Compound  Space group  Case  Method  Remark  net magnetization [μB per atom]
Co$_{6}$ZnGaSn$_{4}$  #191  -  HSE06 hybrid DFT  -  0.7
NiAlF$_{6}$  #12  -  PBEsol+SOC  -  0.1
Ce$_{3}$GaO  #221  -  MS-PBEl  -  0.4
Co$_{3}$Ag$_{2}$Ru$_{3}$  #156  in the Co$_{3}$Ag$_{2}$Cu$_{3}$ lattice  r2SCAN meta-GGA  -  0.8
MnNi$_{2}$  #12  -  BEEF-vdW  not the ground state  1.5
NbMnRu$_{2}$  #123  -  AM05  -  1.0
V3ZrS5Te3  P3m1  -  r²SCAN+D3(BJ)  -  0.3
MgVFe4  F-43m  -  DFT (PBEsol)  doubtful  0.9
Nb$_{3}$Co  #223  in the Nb$_{3}$Rh lattice  r2SCAN meta-GGA  doubtful: the cells may be in different spin or electronic states, so their differences needn't come from the stated change  0.2
FeAl  #74  at 4 gigapascals  r²SCAN+SOC  doubtful: the cells may differ in a second way, such as a distortion that only some of them made, so their differences needn't come from the stated change  1.1
FeGa  #221  -  rSCAN  -  1.1
ZrCoNiSi$_{2}$  #119  uniaxially strained by +2% along [001]  r²SCAN+SOC  -  0.2